SiSeS (Ima2) by r²SCAN+rVV10 (remark: without LO-TO splitting) → ω_max(Γ) 586 cm-1
tetragonal La2AgCuO2S2 (P-4m2) by r2SCAN (remark: has imaginary modes; without LO-TO splitting) → ω_max(Γ) 464 cm-1
rhombohedral Ba3V2Se8 (R-3m) by r²SCAN+rVV10 (remark: has imaginary modes; without LO-TO splitting) → ω_max(Γ) 416 cm-1
monoclinic GaC4N2H4Cl3 (C2/c) by r²SCAN+rVV10 (remark: without LO-TO splitting) → ω_max(Γ) 3208 cm-1
CaMn2F6 (P42/mnm) by r²SCAN+U (remark: without LO-TO splitting) → ω_max(Γ) 464 cm-1
trigonal MnCr2O8 (P-3) by r²SCAN+U+rVV10 (remark: without LO-TO splitting) → ω_max(Γ) 1081 cm-1
Mg2ZnSb2 (P3m1) by r2SCAN (remark: without LO-TO splitting) → ω_max(Γ) 275 cm-1
orthorhombic Sr2PbO4 (Pbam) by r2SCAN (remark: without LO-TO splitting) → ω_max(Γ) 533 cm-1
orthorhombic RbCdAuS2 (Pcca) by r²SCAN+rVV10 (remark: without LO-TO splitting) → ω_max(Γ) 350 cm-1
monoclinic BaMo2O4(PO4)2 (P2_1/c) by r2SCAN (remark: without LO-TO splitting) → ω_max(Γ) 1133 cm-1
monoclinic Rb2NaAl6F21 (C2) by r2SCAN (remark: has imaginary modes; without LO-TO splitting) → ω_max(Γ) 743 cm-1
monoclinic Ba2TaN3 (C2/c) by r2SCAN (remark: without LO-TO splitting) → ω_max(Γ) 948 cm-1